AsFeIrLaP (space group C222) was studied in PET-OMat-S (machine-learned potential), where its formation energy equals -0.81 eV per atom.

Within WC, AgAl5NbW2 (space group C2) (+1% biaxial strain in the (100) plane, other dimensions held) is found to have a near-Fermi-level density of states (DOS, window half-width ≈ 0.2 eV) of 0.542 states/eV per atom.

Within r2SCAN+D3(BJ), AuClS2 (space group C2221) is found to have an average volume per atom of 24.2 Å³/atom.

Fe4RuTi5 (space group P4/mmm) was studied in SevenNet-0 (machine-learned potential) (remark: without LO-TO splitting), where its maximum zone-center phonon frequency (no LO-TO splitting) equals 293 cm⁻¹.

YbLa2O4I (space group P4/mmm) was studied in r²SCAN, where its formation energy equals -3.11 eV per atom.

C2Cd2HfV3 (space group P3m1) was studied in PET-OMat-S (machine-learned potential), where its lowest zone-centre optic mode frequency (negative when imaginary) equals 50.71 cm⁻¹.

BaNO2Ta (space group Imma) was studied in revM06, where its computed lowest direct band-gap energy E_dir equals 3.107 eV.

Within GGA-PBEsol, AlLaPt (space group C2/m) is found to have a near-Fermi-level density of states (DOS, window half-width ≈ 0.2 eV) of 0.561 states/eV per atom, an isotropic shear modulus μ (Hill approximation) of 34.60 GPa, an E_Hill of 90.83 GPa, a Hill-averaged Poisson ratio of 0.313, a longitudinal wave velocity of the polycrystalline aggregate of 3.788 km/s and a polycrystalline transverse sound velocity of 1.977 km/s.

PtAu5 (space group C2/m) was studied in r²SCAN, where its average volume per atom equals 17.1 Å³/atom.

Within r²SCAN, MoTe6Ti2 (space group P-6m2) (on the lattice of W2MoTe6) is found to have a near-Fermi-level density of states (DOS, window half-width ≈ 0.2 eV) of 0.314 states/eV per atom.

NaMg2AlSe4 (space group I-42m) was studied in GGA-PBEsol (remark: doubtful), where its hole eff. mass (directional harmonic avg.) equals 0.529 mₑ.

Within HISS, MnSe4SiTl2 (space group I-42m) is found to have an average volume per atom of 26.8 Å³/atom.